DFT results

At the r2SCAN-L level, the Rh_i^{0} defect in tetragonal RhIn5 (space group I4/mcm, no. 140) (24-atom simulation cell, In-rich chemical potentials) (remark: doubtful: it includes the strain energy of another functional's geometry) shows an E_form of 0.56 eV.